Calculated properties

[DFT-r2SCAN] TaW in P4/nmm, 2 + 2 superlattice: ρλ figure of merit for c-axis transport = 7.970 10⁻¹⁶ Ω m²
[DFT-PBEsol] TiNbSi in P3m1: ρλ figure of merit for c-axis transport = 11.06 10⁻¹⁶ Ω m²
[vdW-DF-cx] CuIr in P4/mmm: ρλ figure of merit for c-axis transport = 5.437 10⁻¹⁶ Ω m²
[DFT-PBEsol] iridium oxide in P42/mnm, at 3 GPa: ρλ figure of merit for c-axis transport = 15.38 10⁻¹⁶ Ω m²
[DFT-r2SCAN] VNb2CN2 in I4/mmm, on the lattice of ZrNb2CN2: ρλ figure of merit for c-axis transport = 84.13 10⁻¹⁶ Ω m²
[DFT-r2SCAN] antiperovskite Ti3AlC, -0.75% biaxial strain in the (001) plane: ρλ figure of merit for c-axis transport = 15.27 10⁻¹⁶ Ω m², strain energy = 1.954 meV per atom, mean in-plane stress (negative in compression) = -2.947 GPa
[optB88-vdW] rock-salt titanium carbide, -0.8% biaxial strain in the (001) plane: ρλ figure of merit for c-axis transport = 23.27 10⁻¹⁶ Ω m²
[DFT-PBEsol] NbSiAs in P4/nmm, +1% biaxial strain in the (001) plane (remark: doubtful): ρλ figure of merit for c-axis transport = 50.50 10⁻¹⁶ Ω m²
[DFT-PBEsol] RuO2 in P42/mnm: ρλ figure of merit for c-axis transport = 10.98 10⁻¹⁶ Ω m²
[DFT-PBEsol] Nb2HfCN2 in I4/mmm: ρλ figure of merit for c-axis transport = 6.512 10⁻¹⁶ Ω m²
[DFT-r2SCAN] Ag2In in R-3m: ρλ figure of merit for c-axis transport = 10.19 10⁻¹⁶ Ω m²
[DFT-r2SCAN] Pt2Al3 in P-3m1: ρλ figure of merit for c-axis transport = 28.65 10⁻¹⁶ Ω m²